TiN (100), bare, reaction RuO4 → RuO3* + O* at a full inhibitor layer of butylphosphonic acid (bound by BuPO3H2 → PC4H10O3* + ½ H2; 5.6 per nm²), less one molecule per cell,, in-plane cell area 1.78 nm²
functional: r2SCAN+rVV10
remark: not checked against measurements; a surface atom is drawn up, over an unknown barrier; from a constrained structure, not a true saddle; its electronic state is in doubt
ETS relative to the separated reactants: -3.27 eV
change in transition-state energy on inhibition, inhibited minus uninhibited, most favourable site on each surface: 3.72 eV